DFT results

Q: What does HSE06 give for delafossite CuInO2 in R-3m?
A: The formation enthalpy is -1.22 eV atom⁻¹.

Q: What does r2SCAN+rVV10 give for monoclinic NbO4Y?
A: The formation enthalpy is -3.52 eV atom⁻¹.

Task: estimate the optB86b-vdW result for indium fluoride (InF) in R3m, no. 160.
Answer: formation enthalpy -1.61 eV atom⁻¹

Task: estimate the r2SCAN result for platinum tin oxide (PtSn2O6) in P42/mnm, no. 136.
Answer: formation enthalpy -1.44 eV atom⁻¹

Task: estimate the r2SCAN+rVV10 result for rubidium indium oxide (Rb2In2O3) in R32, no. 155.
Answer: formation enthalpy -1.56 eV atom⁻¹

Task: estimate the r2SCAN result for Pt5SbSe3 in P21, no. 4.
Answer: formation enthalpy -0.37 eV atom⁻¹

Task: estimate the r2SCAN+rVV10 result for rubidium strontium lead antimonide (RbSr10PbSb9) in Iba2, no. 45.
Answer: formation enthalpy -1.13 eV atom⁻¹

Task: estimate the r2SCAN result for calcium aluminum oxide (CaAl2O4) in P21/m, no. 11.
Answer: formation enthalpy -3.33 eV atom⁻¹
Experiment gives CaAl2O4 (P21/c) a formation enthalpy of -2327 kJ/mol (298 K).

Task: estimate the r2SCAN0 result for scandium tantalum oxide (ScTaO4) in C2/m, no. 12.
Answer: formation enthalpy -3.52 eV atom⁻¹

Q: What does r2SCAN+U give for calcium iron niobium oxide (Ca2FeNbO6) in R3, no. 146?
A: The formation enthalpy is -2.92 eV atom⁻¹.

Task: estimate the r2SCAN result for radium niobium oxide (RaNbO3) in P63/mmc, no. 194.
Answer: formation enthalpy -2.99 eV atom⁻¹

Q: What does r2SCAN+U give for orthorhombic CuO6Ta2 in Pmmm, no. 47?
A: The formation enthalpy is -2.67 eV atom⁻¹.

Task: estimate the r2SCAN result for gadolinium scandium oxide (Gd3ScO6) in P21/c, no. 14.
Answer: formation enthalpy -3.69 eV atom⁻¹

Q: What does r2SCAN give for Ca2GeO4 in Pbca, no. 61?
A: The formation enthalpy is -2.71 eV atom⁻¹.

Task: estimate the r2SCAN+U result for iridium vanadium oxide (IrVO4) in C2/m, no. 12.
Answer: formation enthalpy -1.67 eV atom⁻¹

Q: What does r2SCAN give for titanium oxide (Ti3O5) in Cmcm, no. 63?
A: The formation enthalpy is -3.23 eV atom⁻¹.
Measurements on Ti3O5 (C2/m) find a formation enthalpy of -584 kcal/mol (298 K).

Q: What does r2SCAN+U give for Nd3Ni2O14Sb3 in C2, no. 5?
A: The formation enthalpy is -2.40 eV atom⁻¹.

Task: estimate the r2SCAN+rVV10 result for Co2Ge3Te3 in R-3, no. 148.
Answer: formation enthalpy -0.15 eV atom⁻¹

Task: estimate the r2SCAN+rVV10 result for Bi2Hg4TaF12 in P1.
Answer: formation enthalpy -2.35 eV atom⁻¹

Task: estimate the r2SCAN result for Th4CHS in Imma, no. 74.
Answer: formation enthalpy -0.73 eV atom⁻¹

Task: estimate the r2SCAN result for the Ti-Ru-Os compound Ti4RuOs3 in P4/mmm, no. 123.
Answer: formation enthalpy -0.81 eV atom⁻¹

Q: What does r2SCAN give for B2NSc2 in R-3m, no. 166?
A: The formation enthalpy is -1.37 eV atom⁻¹.

Task: estimate the r2SCAN+U result for magnesium manganese oxide (Mg3MnO4) in Cmmm, no. 65.
Answer: formation enthalpy -2.76 eV atom⁻¹

Task: estimate the r2SCANh result for CdGa30P30S in R3, no. 146.
Answer: formation enthalpy -0.55 eV atom⁻¹

Task: estimate the r2SCAN result for barium cadmium lead phosphide (BaCdPbP2) in R-3m, no. 166.
Answer: formation enthalpy -0.69 eV atom⁻¹

Q: What does HSE06 give for KNaCaSiS4 in I212121?
A: The formation enthalpy is -1.44 eV atom⁻¹.

Q: What does r2SCAN give for AlLu3O9SiSr in P21/c, no. 14?
A: The formation enthalpy is -3.55 eV atom⁻¹.

Task: estimate the r2SCAN result for BCNa in P63/mmc, no. 194.
Answer: formation enthalpy -0.12 eV atom⁻¹

Task: estimate the r2SCAN+rVV10 result for (OF2)(SF6) in Cm.
Answer: formation enthalpy -1.37 eV atom⁻¹

Q: What does r2SCAN+rVV10 give for hafnium tin sulfide (Hf3Sn5S12) in R-3m, no. 166?
A: The formation enthalpy is -0.99 eV atom⁻¹.

Q: What does vdW-DF3-opt2 give for lithium copper indium iodide (LiCuInI3) in Cmcm, no. 63?
A: The formation enthalpy is -0.61 eV atom⁻¹.

Q: What does PBEsol give for CP3Ti4 in P63/mmc, no. 194?
A: The formation enthalpy is -1.12 eV atom⁻¹.